Simulation summary

Within DD-RSH-CAM, V_Bi (q = 0) in BiSO [I4/mmm] (supercell of 30 atoms) is found to have a calculated energy of the lowest unoccupied state relative to the highest occupied state of 0.000 eV. Pd_Bi (q = 0) in Bi2Pd4Sr [I4/mcm] (28-site supercell, all Δμ = 0 relative to the elemental phases) was studied in r2SCAN meta-GGA (remark: doubtful), where its formation energy E_f equals 0.9 eV. Within HSE06 hybrid DFT, Y_Ba in cubic ZrBaO3 [Pm-3m] (substitution level 1/8) (remark: doubtful: it includes the strain energy of another functional's geometry) is found to have an energy of substitution of 1.9 eV. SnTi4C2Se [P-6m2] was studied in vdW-DF3-opt2, where its calculated Eg equals 0.0 eV. Au2Pd3Ca [R-3m] was studied in DFT (PBEsol), where its lowest optical-branch frequency at the BZ center (negative for an imaginary mode) equals 65.81 1/cm. The (11-20) facet of Zn2Hg2SeTe3 [P3m1] (6.6 Å thin film) was studied in HSEsol, where its calculated direct gap Eg,dir equals 2.090 eV. Within HSE06 hybrid DFT, the (10-10) surface of SrSn2Se3 [P-3m1] (11.1 Å film) (remark: doubtful: it includes the strain energy of another functional's geometry) is found to have a γ_surf of 0.4 J m⁻². Pt_Si (site 1 of 2) in two-layer pseudowollastonite (CaSiO3) (substitution level 1/6) was studied in r2SCAN meta-GGA, where its total magnetization of the cell equals 2 Bohr magnetons and its maximum local spin moment equals 0.734 Bohr magnetons.